Compound & System & Theory & Bader partial charge on the reacting W atom in the transition-state structure [e] & Bader partial charge on the reacting C atom in the transition-state structure [e] & Bader partial charge on the reacting H atom in the transition-state structure [e] \\
\hline
bare W(110) & reaction SiMe3(OMe) → C4H11OSi* + H* (by C-H scission; SiMe3(OMe) = methoxytrimethylsilane), 1.13 nm² cell & r²SCAN+rVV10 & 0.24 & -1.02 & -0.12 \\